Mg4HfTiO8 (P2221), +1.6% biaxial strain in the (001) plane by PBEsol → E$_{strain}$ 3.235 meV per atom, direction-averaged in-plane stress σ$_{ip}$ (positive for tension) 3.035 GPa